When PbNb<sub>2</sub>O<sub>6</sub> (lead niobate) (C2/m) is calculated with LDA+U, the mean electron mass is 0.87 m_e.
When RbK3Na4S4 (I4mm) is calculated with MS0, the mean electron mass is 0.33 m_e.
We ran TPSS on SrFe<sub>2</sub>O<sub>6</sub> (P-31m) (remark: not the ground state; doubtful) and found that its mean electron mass is 1.35 m_e.
When Mg<sub>2</sub>BeO<sub>3</sub> (Cc) is calculated with HSEsol+SOC, the mean electron mass is 0.39 m_e.
When Al<sub>3</sub>AsSb<sub>2</sub> (I-4m2) is calculated with DFT-r2SCAN, the mean electron mass is 0.18 m_e.
We ran r2SCAN+D3(BJ) on Al<sub>2</sub>Te<sub>2</sub>BrI (Cm) and found that its mean electron mass is 0.35 m_e.
When NaN<sub>3</sub> (sodium azide) (I4/mcm) is calculated with DFT-r2SCAN, the mean electron mass is 0.98 m_e.
We ran vdW-DF3-opt1 on Ca<sub>2</sub>SnPb<sub>3</sub>Te<sub>6</sub> (C2) (remark: doubtful) and found that its mean electron mass is 0.15 m_e.
When CsLiZnO<sub>2</sub> (P3m1) is calculated with DFT-PBEsol, the mean electron mass is 0.30 m_e.
When CaZn2PI3 (Pm) is calculated with DFT-r2SCAN (remark: doubtful), the mean electron mass is 0.44 m_e.
When PbSc2S4 (R-3m) is calculated with rVV10, the mean electron mass is 1.89 m_e.
When LuHfTaO6 (P42nm) is calculated with DFT-PBEsol, the mean electron mass is 1.52 m_e.